Computed values

formula; case; functional; remark; result
H–Si(110) (one Si–H bond per surface Si); band of the Si-H stretch of SiH bonded to three Si (3 modes per cell) at the reacting site before the step Si-H* + SiMe3(NMe2) → Si-SiMe3* + HNMe2, 1.3 nm² cell; r2SCAN+rVV10; -; "lowest harmonic frequency in the band 2141 1/cm; highest harmonic normal-mode frequency within the band 2147 1/cm"
amorphous SiO2 with 4.1 OH/nm²; band of the umbrella of CH3 bonded to N (4 modes per cell) at the reacting site after the step O-H* + SiMe2(NMe2)2 → O-SiMe(NMe2)2* + CH4, 1.5 nm² cell; r2SCAN+rVV10; "such values missed their lab check in r2SCAN+rVV10; one small patch, and a learned potential made the glass; the product may have lower forms"; "lowest harmonic frequency in the band 1425 1/cm; highest harmonic normal-mode frequency within the band 1466 1/cm"
pristine β-Si3N4(0001); band of the antisymmetric C-H stretch of CH3 bonded to C (6 modes per cell) at the reacting site after the step Hf(NEtMe)4 → Hf(NEtMe)3* + NEtMe*, 1.5 nm² cell; r2SCAN+rVV10; "such values missed their lab check in r2SCAN+rVV10; the product may have lower forms"; "lowest harmonic frequency in the band 3072 1/cm; highest harmonic normal-mode frequency within the band 3138 1/cm; harmonic wavenumber ν̃ probed by a surface-normal electric field 3096 1/cm; ω_harm (E ∥ surface) 3081 1/cm"
HfO2(001) (monoclinic, hydroxylated, 7.6 bridging OH/nm²); band of the antisymmetric deformation of CH3 bonded to Si (6 modes per cell) at the reacting site after the step O-H* + SiMe3(NMe2) → O-SiMe3* + HNMe2, 1.1 nm² cell; r2SCAN+rVV10; "such values missed their lab check in r2SCAN+rVV10; the product may have lower forms"; "lowest harmonic frequency in the band 1432 1/cm; highest harmonic normal-mode frequency within the band 1465 1/cm; harmonic wavenumber ν̃ probed by a surface-normal electric field 1459 1/cm; ω_harm (E ∥ surface) 1450 1/cm"
H–Ge(110) (one Ge–H bond per surface Ge); band of the bend of GeH bonded to three Ge (24 modes per cell), 1.4 nm² cell; r2SCAN+rVV10; -; "lowest harmonic frequency in the band 553 1/cm; highest harmonic normal-mode frequency within the band 590 1/cm"